DFT results

crystal & symmetry & theory & net magnetic moment μ [Bohr magnetons per atom] \\
\hline
MoN2F5 & Immm & r2SCAN+U+rVV10 & 0.00 \\